DFT results

We ran DFT-PBEsol on polar orthorhombic (Pca21) Hf0.5Zr0.5O2 with Al on 6.25% of the cation sites and compensating vacancies on 1.56% of the O sites ((001) film at -2% biaxial strain, one quasi-random Hf15Zr15Al2O63 cell, lowest unconstrained path found for polarization reversal in 32 formula units) (remark: not checked against measurements) and found that its switching barrier is 31.8 meV per formula unit. When polar orthorhombic (Pca21) Hf₀.₅Zr₀.₅O₂ with Sc on 6.25% of the cation sites and compensating vacancies on 1.56% of the O sites ((001) film biaxially strained by -1%, one Hf₁₅Zr₁₅Sc₂O₆₃ SQS, P reversal in 32 f.u., lowest path found, path unconstrained) is calculated with DFT (LDA) (remark: not checked against measurements; the path passes a structure below both polar states), the switching barrier is 32.1 meV per formula unit. When Y,Ta-codoped polar orthorhombic ZrO₂ (Pca2₁) with 3.12% Y and 3.12% Ta on the cation sites (zero stress, single Zr₃₀YTaO₆₄ SQS cell, homogeneous polarization switching with polar and spacer layers interchanged) is calculated with DFT-PBEsol (remark: not checked against measurements; another path to the same state is lower), the switching barrier is 101.3 meV per formula unit. When polar orthorhombic (Pca21) Hf0.5Zr0.5O2 with Si on 3.12% of the cation sites and uncompensated vacancies on 1.56% of the O sites (stress-free, one quasi-random Zr16Hf15SiO63 cell, uniform polarization reversal through the tetragonal structure) is calculated with HSE06 on r2SCAN+rVV10 geometries (remark: not checked against measurements), the switching barrier is 34.2 meV per formula unit. When polar orthorhombic (Pca21) HfO2 with Y on 6.25% of the cation sites, Ti on 3.12% of the cation sites and compensating vacancies on 1.56% of the O sites (stress-free, one quasi-random Hf29Y2TiO63 cell, uniform polarization reversal with the polar and spacer layers swapping roles) is calculated with DFT-r2SCAN (remark: not checked against measurements; another path to the same state is lower), the switching barrier is 62.9 meV per formula unit. When polar orthorhombic (Pca21) Hf₀.₅Zr₀.₅O₂ with In on 12.5% of the cation sites and compensating vacancies on 3.12% of the O sites (zero stress, single Hf₁₄Zr₁₄In₄O₆₂ SQS cell, homogeneous polarization switching with polar and spacer layers interchanged) is calculated with r2SCAN+rVV10 (remark: not checked against measurements), the switching barrier is 44.1 meV per formula unit, the energy of the reversed state relative to the start, with the dopants left in place is 31.1 meV per formula unit and the spontaneous polarization (half the charge switched along c) is 42.1 μC/cm². We ran r2SCAN+rVV10 on polar orthorhombic (Pca21) HfO2 with Ti on 6.25% of the cation sites ((111) film at +3% biaxial strain, one quasi-random Hf30Ti2O64 cell, lowest unconstrained path found for polarization reversal in 32 formula units) (remark: not checked against measurements; the saddle is unconfirmed) and found that its switching barrier is 24.2 meV per formula unit. We ran DFT (LDA) on wurtzite AlN alloyed with Ca at 4.17% of the metal sites and O at 4.17% of the non-metal sites (σ = 0, Al₄₆Ca₂N₄₆O₂ SQS (one configuration), lowest path found for P reversal of 48 f.u., no constraint on the path) (remark: not checked against measurements) and found that its switching barrier is 84.8 meV per formula unit. We ran r2SCAN+rVV10 on polar orthorhombic (Pca21) HfO₂ with Ca on 3.12% of the cation sites and compensating vacancies on 1.56% of the O sites ((001) epitaxial film, biaxial strain of -2%, alloy modelled by one Hf₃₁CaO₆₃ SQS, spatially uniform switching where the spacer layers turn polar and the polar layers turn into spacers) (remark: not checked against measurements) and found that its switching barrier is 81.3 meV per formula unit, its energy of the reversed state relative to the start, with the dopants left in place is 24.1 meV per formula unit and its spontaneous polarization (half the charge switched along c) is 56.0 μC/cm². When polar orthorhombic (Pca21) Hf₀.₅Zr₀.₅O₂ with Gd on 6.25% of the cation sites and compensating vacancies on 1.56% of the O sites (biaxially strained (-3%) (001) film, single Hf₁₅Zr₁₅Gd₂O₆₃ SQS, coherent polarization reversal, O-crossing path through Pbcm (cation planes traversed)) is calculated with DFT-r2SCAN (remark: not checked against measurements), the switching barrier is 119.3 meV per formula unit, the energy of the reversed state relative to the start, with the dopants left in place is 2.6 meV per formula unit and the spontaneous polarization (half the charge switched along c) is 65.5 μC/cm². We ran HSE06 on r2SCAN+rVV10 geometries on Gd,Nb-codoped polar orthorhombic HfO₂ (Pca2₁) with 3.12% Gd and 3.12% Nb on the cation sites (zero stress, one Hf₃₀GdNbO₆₄ SQS supercell, coherent switching path through the t-phase) (remark: not checked against measurements) and found that its switching barrier is 67.5 meV per formula unit. We ran r2SCAN+rVV10 on wurtzite GaN with Mg on 16.7% of the cation sites and Zr on 16.7% of the cation sites (stress-free, one quasi-random Ga32Mg8Zr8N48 cell, lowest unconstrained path found for polarization reversal in 48 formula units) (remark: not checked against measurements) and found that its switching barrier is 89.4 meV per formula unit.